First-principles data

Bi2FeO6 (space group P321) | r2SCAN+U+rVV10 | density: 8.22 g/cm³ | energy above competing phases: 45 meV/atom | states at Fermi level: 0.19 per eV per atom
Zr<sub>2</sub>Te(10-12) slab (space group No. 194) | DFT (r2SCAN) | surface energy: 1.3 J/m²
CrCs<sub>2</sub>Cl<sub>4</sub> (space group No. 139) | DFT (r2SCAN) | shear modulus: 8 GPa | Young's modulus: 21 GPa
Na2Ag2Zn15 (space group R-3m) | DFT (r2SCAN) | volume: 16 Å³ per atom
orthorhombic HoRh4Si2 (space group Pnma, no. 62) | DFT (r2SCAN) (remark: 4f levels left out) | theoretical band gap: 0.0 eV
Sn<sub>2</sub>CuPd<sub>6</sub>(100) slab (space group No. 136) | DFT (r2SCAN) | surface energy: 1.5 J/m²
AlInAg<sub>2</sub>Se<sub>4</sub> (space group No. 82) | DFT (r2SCAN) | volume: 26 Å³ per atom
PdGe<sub>64</sub> (space group No. 166), Na<sub>i</sub> | a hydrogen-like model (on r2SCAN's band mass) (remark: a hydrogen-like estimate) | defect's donor level, below the conduction-band bottom: 0.00 eV | defect's deepest level, from the nearer band edge: 0.00 eV
Ta<sub>3</sub>ZrC<sub>4</sub>(100) slab (space group No. 139), slab: large | DFT (r2SCAN) | adsorption energy of H by r2SCAN: 0.01 eV
In<sub>16</sub>Zn<sub>7</sub>PbO<sub>32</sub> (space group No. 215) | r2SCANh | theoretical band gap: 2.0 eV
PdMnTe<sub>4</sub> (space group No. 12) | DFT (r2SCAN) (remark: the magnetic order is undecided) | largest atomic moment: 3.71 μB | magnetisation: 0.00 T | size of the spin polarisation at Fermi level: 0.00 % | lead of parallel spins over the best other order: -2 meV per magnetic atom
orthorhombic LiPbInO4 (space group Imma, no. 74) | hybrid DFT (HSE06) | theoretical band gap: 2.6 eV